Calculated properties

HfRh6Sb in P4/mmm was studied in r2SCAN, where its Sb 5p orbital occupancy per atom equals 3.0 and its occupied Sb 5p band center relative to the Fermi level equals -5.24 eV.